homogeneous gas reaction in which ZrF₄ and SiH(CH₃)₃ swap ligands to yield ZrHF₃ and SiF(CH₃)₃ by ωB97X-D3(BJ) => newly formed Zr–H bond distance in product 1 1.85 Å, Mayer bond order of the new Zr-H bond in the first product 0.97, q_Hirshfeld(Zr) in product 1 0.95 e, r(Si–F) for the bond formed in the second product 1.62 Å, Si–F Mayer bond order in the second product (new bond) 1.07, Hirshfeld charge on Si in the second product 0.45 e